Calculated properties

P42/nmc-phase ZrO2 whose cation sites are 6.25% La and whose O sites are 1.56% vacant, the vacancies compensating the dopant, epitaxially strained to the (111) plane of the polar phase at +1% biaxial strain, in its own lowest-energy orientation, single Zr30La2O63 SQS by DFT-r2SCAN (remark: not checked against measurements; the tetragonal cell is distorted, and is tetragonal only on average) => mean optical permittivity 4.97
zinc-blende InP in F-43m, Ti on In's site next to a vacancy of In, in the lowest form on its migration path by DFT-r2SCAN (remark: this method missed its lab check) => lowest principal value of the elastic dipole (positive if it expands the crystal) (charge -2, Fermi level at the valence band top) -11.4 eV, middle principal value of the elastic dipole (positive if it expands the crystal) (charge -2, Fermi level at the valence band top) -10.9 eV, highest principal value of the elastic dipole (positive if it expands the crystal) (charge -2, Fermi level at the valence band top) -10.5 eV
gaseous pyridine by binary-encounter-Bethe (BEB) theory on Hartree-Fock orbitals with an ωB97M-V threshold (remark: not checked against measurements) => electron energy at the peak of the ionization cross section 78 eV
Ga1 Sb1 in F-43m, cubic, 3-layer microtwin on (111), for the two interfaces together by HSE06 on r²SCAN geometries => step in an electron's potential energy across the fault (going towards the cation face) -0.016 eV
PHBr⁻(g) → PBr(g) + H⁻(g) by ωB97M-V//ωB97X-D3(BJ) (remark: not checked against measurements) => dissociation energy at 0 K 3.91 eV
bare Mo(110) vs. a-SiO2 (4.1 OH/nm²), initial uptake of MoCl5 after the inhibitor pyrrole (100 Pa; a layer with a one-molecule gap in each cell wherever it stays), under 10 Pa of precursor by transition-state theory on rev-vdW-DF2//r²SCAN+rVV10 (no better than guessing on published processes) (remark: this method missed its lab check on sticking probabilities; first steps on ideal surfaces, not a film's selectivity; one patch of a glass that a learned potential made; the slab has a lower form; this approach missed its lab check on selectivity; uptake on Mo(110) is rough; uptake on SiO2 is rough) => log10 of the uptake rate on Mo(110) over that on SiO2 (250 °C) 2.0, log10 of the uptake rate on Mo(110) over that on SiO2 (400 °C) 2.5
Hf1 O4 Si1 in I41/amd, tetragonal, (B_{Si}–V_{O}) defect complex, ground-state configuration in each charge state by DFT-HSE06 (remark: the supercell may bias an open shell's anisotropy; not checked against measurements) => slope of the formation energy with tensile biaxial strain in the (001) plane (charge 0) 64 meV/%, slope of the formation energy with tensile strain under uniaxial stress along [100] (charge 0, minimum over orientations) 16 meV/%, slope of the formation energy with tensile strain under uniaxial stress along [100] (charge 0, maximum over orientations) 45 meV/%
amorphous multicomponent oxide with In, Ga and Zn cations in a mole ratio of 1:1:2, O atom (of a hydroxyl; neighbours Ga at 1.91 Å (which has 4 O), Zn at 2.00 Å (4 O); H at 0.968 Å; 0.97 Å from the defect) at interstitial H (charge +1; as a hydroxyl; nearest metals Ga at 2.4 Å, Zn at 2.5 Å, Ga at 3.2 Å, In at 3.3 Å and In at 3.6 Å) by LAK on r²SCAN geometries (remark: such values missed their lab check; a learned potential made the glass; the sign means little, as η is near 1) => quadrupole coupling C_Q of ¹⁷O -6.57 MHz, field-gradient asymmetry η 0.93
diamond cubic Si in Fd-3m, Au on Si's site next to interstitial C, charge -2, Cs symmetry by HSE06 at r²SCAN's lattice => mean distance from C to 3 Si neighbours (for the defect's C, 64-site cell, one k-point) 1.830 Å
Al adatom at a close-packed Cu(100) step by transition-state theory on r²SCAN+rVV10 (remark: this method missed its lab check on barriers) => rate per path of hopping on the terrace (25 °C) 2500 s⁻¹, rate per path of hopping on the terrace (100 °C) 190000 s⁻¹, rate per path of hopping on the terrace (250 °C) 2.8e+07 s⁻¹, rate per path of hopping on the terrace (400 °C) 4.4e+08 s⁻¹
scission of surface-bound Mo(C6H6)(CO) into surface-bound Mo(CO) and C6H6 on Mo(110) predosed with O to 8.0 atoms/nm², supercell area of 1.12 nm² by harmonic transition-state theory on rev-vdW-DF2 (remark: this method missed its lab check on clean surfaces' barriers; the layer rearranges into a higher form than its reference, and a lower one may exist; the barrier may be too high, as the path starts above the reactants' lowest state; only an estimate, as no saddle converged) => log10 of the forward rate constant in s⁻¹ (200 °C) -9.4, log10 of the forward rate constant in s⁻¹ (300 °C) -5.5, log10 of the forward rate constant in s⁻¹ (400 °C) -2.8, log10 of the backward rate constant in s⁻¹ (300 °C, per site at unit coverages) -0.8
amorphous SiO2 with 4.1 OH per nm², reaction O-H* + Mo(cht)(CO)3 → O-Mo(CO)3(cht·H)* (Mo(cht)(CO)3 = tricarbonyl(cycloheptatriene)molybdenum), 1.45 nm² cell by HSE06-D3(BJ)//r²SCAN+rVV10 (remark: not checked against measurements; one patch of a glass that a learned potential made; the slab has a lower form) => reaction energy (from the separated reactants to the adsorbed products) -1.15 eV
Pt on N's site in free-standing monolayer h-BN by rev-vdW-DF2 (remark: the conduction band edge is a weakly bound state; such values missed their lab check) => transition level below conduction band (+1/0) 3.04 eV, transition level below conduction band (0/-1) 0.34 eV
Pt(111) (clean surface), butanal adsorbed, surface cell area 1.07 nm² by r²SCAN+rVV10 (remark: its electronic state is in doubt) => molecular adsorption energy (negative if bound) -0.95 eV
tmm adsorbed on Ru(0001), tmm: trimethylenemethane by rev-vdW-DF2 (remark: this method missed its lab check) => formation energy (against CH4(g) and H2(g)) 2.09 eV
a-Si2N2O surface with 1.7 NH2 nm⁻², 3.4 OH nm⁻² and 3.4 NH nm⁻², reaction O-H* + MoF6 → O-MoF5* + HF, surface cell area 1.18 nm² by optB88-vdW//r²SCAN+rVV10 (remark: r2SCAN+rVV10 missed its lab check on barriers; includes a surface proton's move; its edge-sharing tetrahedra may be unusually reactive; one patch of a glass that a learned potential made; the slab has a lower form) => activation barrier (from the adsorbed state) 0.77 eV
bare W(110), reaction MoOF4 → MoF4* + O*, 1.13 nm² cell by r²SCAN+rVV10 (remark: this method missed its lab check on barriers; a higher saddle may lie on the way) => transition-state energy (relative to the separated reactants) -4.27 eV, largest barrier from a minimum on the path itself 0.16 eV
reaction Al(acac)I* → AlI* + acac* on Al-terminated θ-CuAl2(001), acac: acetylacetonate by RPBE//rev-vdW-DF2 (remark: this method puts whole depositions too far uphill; the surface itself rearranges) => reaction energy (each species adsorbed separately) 0.40 eV
low-density non-crystalline InGaZnO4 (mass density 4.75 g/cm³), O atom (bonded to 2 Ga and 1 Zn at 1.84 to 1.95 Å), pristine, quenched model 6 by r²SCAN with semicore states (remark: such values missed their lab check; a learned potential made the glass) => quadrupole coupling C_Q of ¹⁷O 4.88 MHz
the reaction NbF5(g) + 13/4 SiH2Cl2(g) → NbSi2(s) + 5/4 SiF4(g) + 13/2 HCl(g) by ωB97M(2) with measured sublimation enthalpies and rev-vdW-DF2's formation energy of the solid (remark: the same calculation in ωB97M-V missed its lab check) => reaction enthalpy at 298 K 0.40 eV
hydroxylated α-Al2O3(0001), with 15.3 bridging OH per nm², band of the symmetric C-H stretch of CH3 bonded to O (one mode per cell) at the reacting site after the step O-H* + Hf(MeCp)2Me(OMe) → O-Hf(MeCp)2(OMe)* + CH4, 1.4 nm² cell by rev-vdW-DF2 (remark: not checked against measurements; the product may have lower forms) => infrared intensity (per cell, field normal to the surface) 0.1 km/mol
monoclinic (P21/c) ZrO2 with Gd on 3.12% and Ga on 3.12% of cation sites and compensating vacancies on 1.56% of O sites, zero stress, one Zr30GdGaO63 special quasirandom structure (SQS) by r²SCAN+rVV10 (remark: not checked against measurements) => Hill bulk modulus 162 GPa, Hill shear modulus 85 GPa
the gas-phase reaction Ga(NH2)(NMe2)2 → Ga(NH2)(NMe2) + NMe2 by r²SCAN-D4//PBE0-D3(BJ) (remark: not checked against measurements) => bond dissociation enthalpy at 298 K 279.4 kJ/mol
gas-phase reaction Sn(Me-amd)2 → Sn(Me-amd) + Me-amd, Me-amd: N,N'-dimethylacetamidinato by a collision-limit estimate on CCSD(T)//PBE0-D3(BJ) (remark: not checked against measurements; the program warned about an electronic state) => log10 of an upper bound on the high-pressure rate constant in s⁻¹ (200 °C) -15.6, log10 of an upper bound on the high-pressure rate constant in s⁻¹ (300 °C) -9.3, log10 of an upper bound on the high-pressure rate constant in s⁻¹ (400 °C) -5.0
the gas-phase dissociative ionization e⁻ + MgClI → MgCl⁺ + I + 2 e⁻ by CCSD(T)//ωB97X-D3(BJ) (remark: not checked against measurements) => thermochemical threshold energy at 0 K 11.06 eV
rutile SnO2, (Zn_{Sn}–V_{O}) defect complex, in the q = 0 charge state by DFT-r2SCAN => Bader charge of O (mean over 2 atoms 3.2 Å from the defect's centre) -1.28 e, Bader charge of O (one atom 3.8 Å from the defect's centre) -1.27 e, Bader charge of O (one atom 3.9 Å from the defect's centre) -1.27 e, Bader charge of Sn (one atom 3.9 Å from the defect's centre) 2.59 e, Bader charge of O (one atom 4.1 Å from the defect's centre) -1.28 e
gaseous NiH(tmeda)Cl, tmeda: tetramethylethylenediamine by ωB97M-V//ωB97X-D3(BJ) (remark: a ground state's spin is unsure) => ground-state spin multiplicity 3
zinc-blende GaAs in F-43m, vacancy of Ga next to interstitial H, charge 0, spin 1, about Cs symmetry, nucleus: As with 3 Ga at 2.44 to 2.47 Å, 3.68 Å from the atom with the most spin by DFT-HSE06 (remark: the ground state is unsure; rough, as it's sensitive to the k-mesh) => quadrupole coupling eQVzz/h of ⁷⁵As 42.4 MHz, field-gradient asymmetry η 0.76
hydroxylated monoclinic ZrO2(-111) with 4.5×10¹⁴ cm⁻² bridging OH groups, reaction OH* + CF3COOH → O2CCF3* + H2O (surface group's replacement), 1.33 nm² supercell by r²SCAN+rVV10 (remark: the product isn't quite the equation's) => zero-point correction to the reaction energy (from the separated reactants to the separated products) -0.09 eV
amorphous In-Zn-O with In:Zn = 1:5, Zn atom (neighbours O at 1.88, 1.88 and 1.94 Å; nearest metal Zn at 2.78 Å; 2.52 Å from the defect) at an O vacancy (charge +2; the missing O was bonded to 4 Zn; nearest metals Zn at 2.1 Å, Zn at 2.5 Å, Zn at 2.6 Å, Zn at 2.7 Å and Zn at 3.7 Å) by HSE06 ΔSCF on r²SCAN geometries (remark: not checked against measurements; a learned potential made the glass; includes a lasting rearrangement of the glass; without the cell's charged background, about 0.2 eV higher per unit of positive charge) => core-level Zn 2p binding-energy shift (relative to its element's mean in the defect-free film) 1.02 eV
gaseous AsI3, name: arsenic triiodide by ωB97M-V//ωB97X-D3(BJ) => As 4p share of the extra electron's orbital in the relaxed anion 55 %, I 5p share of the extra electron's orbital in the relaxed anion 40 %, root-mean-square radius of the extra electron's orbital in the relaxed anion 2.4 Å
gas-phase dissociative ionization e⁻ + GaMe3(SMe2) → GaMe2(SMe2) + CH3⁺ + 2 e⁻ by ωB97M-V//ωB97X-D3(BJ) (remark: not checked against measurements) => thermochemical threshold energy at 0 K 13.04 eV